Task: estimate the PBEsol on HSE06 geometries result for the H_{i}–Va_{C} pair in 4H-silicon carbide [P6_3mc] (4H polytype, charge 0, spin 1/2, on the quasi-cubic site of C, about Cs symmetry, nucleus: Si with 4 C at 1.88 to 1.90 Å, 3.14 Å from the atom with the most spin) (remark: the isotropic part lacks core polarization).
Answer: ²⁹Si isotropic hyperfine coupling constant -12.7 MHz and anisotropic part b of the silicon-29 hyperfine interaction (where A∥ = a + 2b) -1.10 MHz

Task: estimate the r2SCAN on HSE06 geometries result for the Fe_{i}–Ga_{Si} pair in Si (silicon) (charge 0, spin 3/2, about C3v symmetry, nucleus: Si with 4 Si at 2.35 to 2.39 Å and 1 Fe at 2.79 Å, 2.79 Å from the atom with the most spin, mean of 3 alike) (remark: the isotropic part lacks core polarization).
Answer: ²⁹Si isotropic hyperfine coupling constant -4.62 MHz and anisotropic part b of the silicon-29 hyperfine interaction (where A∥ = a + 2b) 0.97 MHz

Task: estimate the HSE06 hybrid DFT result for the H_{i}–Ti_{Si} pair in beta-silicon nitride [P6_3/m] (charge 0, spin 1/2, about Cs symmetry, nucleus: Si with 4 N at 1.69 to 1.76 Å, 2.96 Å from the atom with the most spin, mean of 2 alike) (remark: the isotropic part lacks core polarization).
Answer: ²⁹Si isotropic hyperfine coupling constant -4.82 MHz and anisotropic part b of the silicon-29 hyperfine interaction (where A∥ = a + 2b) 0.38 MHz

Task: estimate the DD-PBE0 on HSE06 geometries result for the point defect N_{i} in quartz (silicon dioxide) [P3_221] (charge 0, spin 1/2, about C1 symmetry, nucleus: Si with 4 O at 1.61 Å, 3.73 Å from the atom with the most spin) (remark: the isotropic part lacks core polarization).
Answer: ²⁹Si isotropic hyperfine coupling constant -0.85 MHz and anisotropic part b of the silicon-29 hyperfine interaction (where A∥ = a + 2b) -0.27 MHz